Calculations on spinel CdCr2Se4 [Fd-3m] (+2% uniaxial strain along [111]) with r2SCAN yield a largest single-site spin moment (m_max) of 3.197 μ_B. With PBE+U, we obtain for Cr₂O₁₀S₃ [P2₁/m] a largest single-site spin moment (m_max) of 3.760 μ_B. Calculations on AuC₂GaMn₆ [P4/mmm] with PBE yield a largest single-site spin moment (m_max) of 2.647 μ_B. Calculations on rhodochrosite (MnCO3) [R-3c] with LDA+U yield a largest single-site spin moment (m_max) of 4.605 μ_B. In the lab, MnCO3 (R-3c) shows an ordered moment of 5 μB (calcite, for Mn). With PBE+U, we obtain for La4AgFeO8 [Cmmm] a largest single-site spin moment (m_max) of 4.170 μ_B. With PBE+U, we obtain for Al₄CuEu [Cmcm] a largest single-site spin moment (m_max) of 6.690 μ_B. With PBEsol, we obtain for CrHO₂ [Cmcm] a largest single-site spin moment (m_max) of 2.726 μ_B. Calculations on Fe₅La₃O₁₄Zr [P321] with PBE+U yield a largest single-site spin moment (m_max) of 4.230 μ_B.